First-principles data

According to DFT (r2SCAN), the (100) facet of CaAg₂SnS₄ (No. 121) (12.2 Å film) has an electron affinity of 4.03 eV.

According to DFT (LDA), the (001) facet of Cd₂CuP₂O₈ (No. 2) (19.5 Å film) has an electron affinity of 5.69 eV.

According to DFT-PBEsol, the (010) facet of AcBr₂I (No. 63) (12.2 Å film) has an electron affinity of 3.55 eV.

According to hybrid DFT (HSE06), the Se_Br defect (next to 2 Ca and 1 Mn) in a sheet of Ca₂MnBr₆ (1 in 18) has an electron affinity of 5.67 eV.